Computed values

formula & symmetry & theory & result \\
\hline
C16H17IO3 & P-1 & r²SCAN+rVV10 & energy above hull 228 meV/atom; cohesive energy 4.81 eV/atom; density 1.78 g/cm³; formation energy with spin-orbit coupling -0.133 eV/atom \\
Hf3Zr4P8 & C2/m & DFT (r2SCAN) & states at the Fermi level 0.36 per eV per atom \\
Ca5N2Se2 & C2/m & DFT (r2SCAN) & volume 22 Å³ per atom \\
La4Au3Zn & Pmm2 & DFT (r2SCAN) & log moment slope with log volume -3.87; hydrostatic bulk modulus 62.0 GPa \\
MgZrZnGa & Pmmm & DFT (r2SCAN) & mean Bader basin volume (Mg) 6.2 Å³; mean Bader basin volume (Zr) 17.4 Å³; mean Bader basin volume (Zn) 22.4 Å³; mean Bader basin volume (Ga) 24.9 Å³ \\
Sr2MgS3 & Pnma & DFT (r2SCAN) & mean Bader charge (Sr) 1.55 e; mean Bader charge (Mg) 1.67 e; mean Bader charge (S) -1.59 e \\
La4PtAl & P21/m & DFT (r2SCAN) & mean Bader basin volume (La) 27.0 Å³; mean Bader basin volume (Pt) 34.5 Å³; mean Bader basin volume (Al) 35.2 Å³ \\
Ag(NH3)I & P21/m & r²SCAN+rVV10 shifted to the HSE06 gap & refractive index at 589 nm (along b) 2.02; refractive index at 589 nm (at 3° from c) 2.05; refractive index at 589 nm (nearly perpendicular to the bc plane) 2.17 \\